Lu2Sc2Ge3 (space group P-6m2, No. 187), P = 6 GPa
functional: PBE
density of states within about 0.2 eV of the Fermi level: 0.777 states/eV per atom